X2-Y2SiO5 (C2/c) by the Bethe-Salpeter equation for an X-ray absorption spectrum (on r2SCAN's bands) (remark: at one of O's 5 sites) => BSE absorption cross-section at the first O K-edge peak 2.03 Mb
Ba2ZnWO6 (Fm-3m), (110) surface by DFT-r2SCAN => E_surf 0.96 J m⁻²
tetragonal ScIn3S6 (No. 141), (001) face by r2SCAN+rVV10 => VBM depth below vacuum 6.20 eV
Ti2Ge3 (Cmce), (111) surface by DFT-r2SCAN => workfunction 4.49 eV
rhombohedral BiScO3 (No. 161) by DFT-r2SCAN => electronic part of the relative permittivity (εel) 5.44, minimum optical phonon frequency at q = 0 76 cm⁻¹, highest optical phonon frequency for q → 0 including the nonanalytic term 668 cm⁻¹
monoclinic ZnBe2Te3 (No. 9) by TASK => theoretical E_gap 3.06 eV
tetragonal YMo2Al4 (No. 139) by isotropic Eliashberg theory in r2SCAN => isotropic Eliashberg Tc 0.0 K
orthorhombic MnUO4 (No. 74), (001) face by r2SCAN+U => VBM depth below vacuum 5.88 eV
BeZnSi2P4 (I-4), temperature: 600, bands: hse06, carriers: holes, doping: 19 by AMSET without the carriers' screening of phonons (r2SCAN's bands fitted to HSE06's, with spin-orbit coupling) => AMSET hole drift mobility at T = 600 K 99 cm²/(V s), hole mobility μh at 600 K along the second-highest-mobility axis (AMSET) 97 cm²/(V s), ratio of POP to total scattering rate for holes in the pristine crystal at T = 600 K 80 %, polar optical phonon scattering rate of holes in the pure crystal at 600 K 27.2 per ps, hole mobility at p = 10¹⁹ cm⁻³ and 600 K (AMSET) 53 cm²/(V s), AMSET electrical conductivity at 600 K for a hole concentration of 10¹⁹ cm⁻³ 85 S/cm
monoclinic CsAgTe3 (No. 15), (021) face by r2SCAN+rVV10 => E_surf 0.27 J m⁻²
orthorhombic Al5As3Se3 (No. 25) by DFT-HSE06 => lattice thermal conductivity along the most conductive direction at 300 K from the Boltzmann transport equation with HSE06 23.23 W/m·K
rhombohedral Sc2O3 (No. 167) by PBE0 => static dielectric constant ε0 17.7 [experimental value: Sc2O3 (phase not stated): static permittivity 14 (single crystal, 298 K, 50 Hz to 50 kHz)]